HSE06 on r2SCAN geometries run on amorphous InGaZnO4 of low density (4.75 g/cm³), O atom (bonded to 1 In, 1 Ga and 1 Zn; 2.78 Å from the defect) at interstitial H (charge -1; as H on metal; nearest metals Zn at 1.7 Å, In at 1.8 Å, Zn at 2.9 Å, In at 3.2 Å and Ga at 3.3 Å) (remark: such values missed their lab check; a learned potential made the glass; usually not the lowest form at this charge) finished: ¹⁷O QCC (C_Q) = 5.03 MHz